Simulation summary

| Compound | Space group | Case | lab value | Method | Theoretical band gap [eV] |
|---|---|---|---|---|---|
| Y2ScInAlN5 | Imm2, No. 44 | - | - | PBEsol | 0.76 |
| CuGaTe2 | R-3m, No. 166 | (11-20) facet, thickness t = 4.0 Å | bulk CuGaTe2 (chalcopyrite, I-42d): band gap 1.2 eV (300 K) | rSCAN | 1.49 |
| Li2Zn | R3m, No. 160 | (11-20) facet, thickness t = 8.5 Å | - | PBE | 0.00 |
| BaSrHf2O6 | Cmmm | - | - | r2SCAN0 | 6.33 |
| ordered ZnSe0.5Te0.5 | P3m1, No. 156 | (11-20) facet, thickness t = 6.3 Å | bulk ZnSe0.5Te0.5 (alloy, F-43m): band gap 2.12 eV | HSE06@PBE | 2.94 |
| CaCdI4 | P2/m, No. 10 | two-dimensional (2D) nanosheet, layer count 1 | - | PBE+D3(BJ) | 2.46 |
| InAlPAs | R3m, No. 160 | (11-20) facet, thickness t = 4.1 Å | - | HSE06@PBE | 2.53 |
| ordered InTe0.5Se0.5 | Pmn21, No. 31 | two-dimensional (2D) nanosheet, 2 layers thick | - | HSEsol | 1.56 |
| ordered PtGe0.5Si0.5 | - | (100) thin film, ~7 Å thick, indexed on the ordered crystal's axes, outermost Ge replaced by Ti | - | LDA | 0.00 |
| cubic CdSe | F-43m, No. 216 | - | band gap 1.71 eV (zinc blende) | r2SCAN+rVV10 | 1.10 |
| LiZrNbCu | Pmm2 | (010) surface, 15.2 Å film | - | r2SCAN | 0.00 |
| ScCu2InO4 | P-3m1, No. 164 | (11-20) facet, thickness t = 8.1 Å | - | HSE06 | 1.68 |
| ScAuGe | P63mc, No. 186 | (11-20) facet, thickness t = 6.5 Å | - | r2SCAN | 0.00 |
| BiSbTe2Se | R3m, No. 160 | two-dimensional (2D) nanosheet, layer count 1 | - | HSE06@PBE | 1.25 |
| ordered In0.75Ga0.25Bi | I-42m, No. 121 | (001) facet, thickness t = 4.9 Å | - | PBEsol | 0.00 |
| BaSrTi2O6 | P4/mmm, No. 123 | - | Ba0.5Sr0.5TiO3 (alloy, Pm-3m): optical gap 3.96 eV (film) | HSE06 | 3.17 |